Calculated properties

[GGA-PBEsol] Pd3Ge in Pnma, (010) surface, 7.8 Å film: surface energy = 1.85 J/m²
[r²SCAN] Co2Ag in P-3m1, (10-10) surface, 9.1 Å film: surface energy = 1.11 J/m²
[BEEF-vdW] MgCoZn12 in C2/m, (110) surface, 11.7 Å film (remark: doubtful: it includes the strain energy of another functional's geometry): surface energy = 0.91 J/m²
[optB86b-vdW] ordered AgTe₀.₅S₀.₅(110) surface in Cmc2₁, no. 36, 4.1 Å thick film (remark: doubtful: it includes the strain energy of another functional's geometry): surface energy = 0.37 J/m²
[r²SCAN] ordered InP₀.₄As₀.₆(100) surface in I-4m2, no. 119, 8.5 Å thick film: surface energy = 0.62 J/m²
[GGA-PBEsol] CsZnInP2 in C2/m, (100) surface, 13.3 Å film: surface energy = 0.45 J/m²
[HSE] Co₂NiAl₄(11-20) surface in R3m, no. 160, 5.4 Å thick film (remark: doubtful: it includes the strain energy of another functional's geometry): surface energy = 1.52 J/m²
[GGA-PBEsol] TiRhZn in P-3m1, (11-20) surface, 4.3 Å film: surface energy = 1.76 J/m²